First-principles data

crystal & system & method & remark & result \\
\hline
α-cristobalite SiO2(101) with 4.9 single silanols per nm² & etch step (*NH)Si(CH3)3 + H2O(g) → *NH2 + Si(CH3)3(OH)(g) (H2O breaking the last Si-N back bond), 1.63 nm² cell & transition-state theory on rev-vdW-DF2//r²SCAN+rVV10 & r2SCAN+rVV10 missed its lab check on barriers; a lower path may exist & base-10 logarithm of the reaction rate in s⁻¹ per unoccupied site, starting from the gaseous reactant at 1 Torr and 25 °C -9.6; base-10 logarithm of the reaction rate in s⁻¹ per unoccupied site, starting from the gaseous reactant at 1 Torr and 250 °C -5.2; base-10 logarithm of the reaction rate in s⁻¹ per unoccupied site, starting from the gaseous reactant at 1 Torr and 600 °C -2.8; base-10 logarithm of the first-order rate constant in s⁻¹ for reaction of the adsorbed reactant at 25 °C -9.3; base-10 logarithm of the first-order rate constant in s⁻¹ for reaction of the adsorbed reactant at 250 °C -0.6; base-10 logarithm of the first-order rate constant in s⁻¹ for reaction of the adsorbed reactant at 600 °C 4.0 \\
scission of the Si-N bond of Si(OH)$_3$-NHSi(NH$_2$)$_3$ (a Si3N4 model cluster) by HF$_2$⁻ in aqueous solution & 3 further explicit waters, etchant at 1 mol/L, associative path & ωB97M-V/C-PCM//B3LYP-D4 & this method missed its lab check; the change with temperature is unreliable; ωB97M-V's Si-N barriers are far below those from measured etch rates & log₁₀(k$_{TST}$/s⁻¹) per bond (80 °C, [etchant] = 1 M) 1.5 \\